Simulation summary

Within r2SCAN on HSE06 geometries, Co incorporated on the Si sublattice (Co_Si) in 3C-SiC in F-43m (3C polytype, charge -1, spin 2, about D2d symmetry, nucleus: C with 4 Si at 1.88 to 1.90 Å, 4.76 Å from the atom with the most spin, mean of 4 alike) is found to have a net spin on the atom (in its Voronoi cell) of 0.022 electrons.
Ta on Hf's site next to interstitial H in monoclinic HfO2 in P21/c (charge -1, spin 1/2, about C1 symmetry, nucleus: Ta with 1 H at 1.79 Å and 7 O at 2.07 to 2.31 Å, part of the defect and with the most spin) was studied in DD-PBE0 on HSE06 geometries, where its net spin on the atom (in its Voronoi cell) equals 0.698 electrons.